DFT results

adsorbed C2H4 on clean GaN(10-10), coverage 1.01 per nm², intact
functional: rev-vdW-DF2//r²SCAN+rVV10
remark: not checked against measurements
adsorption energy E_ads (negative = exothermic): -1.61 eV

near-interfacial O_i defect in an a-HfO2/a-In2O3 stack, 2.4 Å into the amorphous HfO2 from interface 1, bonded to 1 Hf + 2 O at charge +2, bonded to 2 Hf + 2 In at charge -2
functional: TASK
remark: one site in one model; a metastable level in HSE06; the defect moves or rebonds away from this site; the same calculation in HSE06 missed its lab check
E(0/-1) − E_V, with E_V of amorphous In2O3: 1.10 eV

HfZrO4 (Pc, monoclinic), substitutional Sr on the Hf site neighboring substitutional W on the Hf site, polar orthorhombic phase, Hf and Zr in alternate (001) planes, charge -2, spin 1, about C1 symmetry, nucleus: O with 1 W at 2.07 Å, 1 Hf at 2.13 Å and 1 Zr at 2.15 Å, 2.07 Å from the atom with the most spin
functional: r²SCAN on HSE06 geometries
remark: in a test radical the isotropic part was over 25% off the all-electron value
¹⁷O isotropic hyperfine coupling constant: -1.85 MHz
¹⁷O anisotropic hfi parameter (A∥ − a)/2: 1.69 MHz

m-ZrO2, substitutional Mg on the Zr site neighboring substitutional N on the O site, charge +2, spin 1/2, on the O site with 3 Zr at a mean 2.09 Å, about C1 symmetry, nucleus: Zr with 7 O at 2.05 to 2.29 Å, 3.09 Å from the atom with the most spin
functional: r²SCAN on HSE06 geometries
remark: the isotropic part is numerically unsure by about 3 MHz; the isotropic part lacks core polarization; in a test radical the isotropic part was over 25% off the all-electron value
isotropic component of the ⁹¹Zr hyperfine tensor: -14.7 MHz